Simulation summary

With PBEsol, we obtain for Cd substituting for Li in LiCuO (I4/mmm) (1 in 12) (remark: doubtful: it includes the strain energy of another functional's geometry) a substitution energy of 2.99 eV.